{"formula": "ferroelectric Pca2_1 Hf0.5Zr0.5O2(001) film sandwiched between Mo(110) electrodes under short-circuit conditions", "case": "8 cation planes, ordered alloy, strained bcc molybdenum electrodes, atomically sharp interfaces, single domain, cubic-fluorite-referenced polarization pointing from the bottom to the top electrode, one additional O atom between cation planes 1 and 2 from the bottom, areal density one per 79 Å², net charge zero", "xc": "LDA on r2SCAN+rVV10 geometries", "remark": "not checked against measurements; the defect may be spread over several sites", "formation energy of the added O (relative to O2 at 0 K, uncorrected) [eV]": -2.44}